Calculated properties

fifth intermediate in the aqueous cleavage of the Si-N bond of Si(NH2)2F-NHSiH3 (a cluster model of silicon nitride) by HF2⁻, 1 further explicit water, etchant at 1 mol/L, associative path; at this point: adduct | ωB97M-V/SMD//B3LYP-D4 | WBI of the Si–N bond to the leaving group: 0.33 | central Si atomic charge (IAO): 1.85 e | IAO partial charge of the leaving nitrogen atom: -0.94 e
Cr adatom on Ir(111) | transition-state theory on r2SCAN+rVV10 (remark: this method missed its lab check on barriers) | hop frequency per pathway in the easiest direction at 25 °C: 3.3e+09 s⁻¹ | hop frequency per pathway in the easiest direction at 100 °C: 1.2e+10 s⁻¹ | hop frequency per pathway in the easiest direction at 250 °C: 5.6e+10 s⁻¹
slab model of the orthorhombic Pca21 HfO2 (110) surface (free-standing, 8 cation layers), polar c axis, coverage of 5 H2O per 36 Å² on each face | r2SCAN+rVV10 (remark: not checked against measurements; some molecules are loosely bound and turn easily; sensitive to the arrangement of H) | interplanar spacing of cation planes 7 and 8, indexed from the surface with the higher vacuum energy level: 1.602 Å
Si, Pt_Si-Zn_Si complex, spin magnetic moments of 0 and 1 μB in charge states 0 and -1, respectively | HISS (remark: from an extrapolated curve; such barriers missed their lab check, and real ones can be far lower) | electron capture barrier E_b (classical, CCD, initial charge state q = 0): 0.07 eV